compound	space group	case	theory	remark	isotropic ²⁹Si hyperfine parameter A_iso [MHz]	A_dip(²⁹Si) (A∥ = A_iso + 2A_dip) [MHz]
4H-silicon carbide	P6_3mc	fluorine-for-carbon substitution, 4H polytype, charge +2, spin 1/2, on the quasi-cubic site of C, about Cs symmetry, nucleus: Si with 4 C at 1.88 to 1.92 Å, 2.9 Å from the atom with the most spin, mean of 2 alike	PBEsol on HSE06 geometries	this charge is never the stable one; the isotropic part lacks core polarization	-16.3	-0.69
diamond cubic Si	Fd-3m	interstitial Zr, charge 0, spin 1, about C3v symmetry, nucleus: Si with 4 Si at 2.34 to 2.47 Å and 1 Zr at 2.78 Å, 2.78 Å from the atom with the most spin, mean of 3 alike	r²SCAN on HSE06 geometries	the ground state is unsure; not fully relaxed; the isotropic part lacks core polarization	-5.42	-6.17